DFT results

WTi2C2Si (space group P63/mmc) by WC => volume 11.8 Å³/atom
YScGe2 (space group Amm2, orthorhombic) by DFT (PBEsol) => density of states within about 0.2 eV of the Fermi level 0.510 states/eV per atom, mean Fermi velocity 4.458 10⁵ m/s, shear modulus (Hill average) 59.02 GPa, Young's modulus (Hill average) 145.8 GPa, Drude plasma energy (mean over directions) 3.745 eV, resistivity times mean free path, ρλ (mean over directions) 16.88 10⁻¹⁶ Ω m²